DFT results

DFT-PBEsol gives a cluster of 3 W atoms on the bare RuAl(110) surface (lowest flat-lying form) a shortest intracluster W–W distance of 2.38 angstrom, a distance to the nearest surface Ru atom of 2.43 angstrom, a cluster net charge from Bader analysis of -0.13 e, a Hirshfeld-partitioned net spin moment on the supported cluster of 0.0 μ_B and an adhesion energy relative to the free cluster frozen in its supported geometry (positive = bound) of 12.71 eV.